HSE06 hybrid DFT predicts that a neutral O interstitial in MgRh2Al (Fm-3m) (32-atom cell, from the pure elements) (remark: doubtful: it includes the strain energy of another functional's geometry) has a ΔEf of 0.29 eV.